DFT results

When RuO2 adsorbed on Al/Ru-terminated RuAl(110) is calculated with detailed balance with unit sticking on RPBE//rev-vdW-DF2 (remark: the same calculation in rev-vdW-DF2 missed its lab check on binding energies), the log10 k_des(200 °C) in s⁻¹ is -20.8, the log10 k_des(300 °C) in s⁻¹ is -14.0 and the log10 k_des(400 °C) in s⁻¹ is -9.3.
We ran detailed balance with unit sticking on RPBE//rev-vdW-DF2 on Al(CH3)F2 adsorbed on Rh(100) (remark: the same calculation in rev-vdW-DF2 missed its lab check on binding energies; some starts fell apart, so it may be short-lived) and found that its log10 k_des(200 °C) in s⁻¹ is 12.1, its log10 k_des(300 °C) in s⁻¹ is 12.8 and its log10 k_des(400 °C) in s⁻¹ is 13.2.
We ran detailed balance with unit sticking on optB88-vdW//rev-vdW-DF2 on CH3CH2CH2CH3 on Al-terminated Ni2Al3(10-11) (remark: the same calculation in rev-vdW-DF2 missed its lab check on binding energies) and found that its log10 k_des(200 °C) in s⁻¹ is 10.5, its log10 k_des(300 °C) in s⁻¹ is 11.3 and its log10 k_des(400 °C) in s⁻¹ is 11.7.
We ran detailed balance with unit sticking on r2SCAN+rVV10//rev-vdW-DF2 on CHCOH adsorbed on Ir(100) (remark: the same calculation in rev-vdW-DF2 missed its lab check on binding energies) and found that its log10 k_des(200 °C) in s⁻¹ is -31.7, its log10 k_des(300 °C) in s⁻¹ is -23.0 and its log10 k_des(400 °C) in s⁻¹ is -16.9.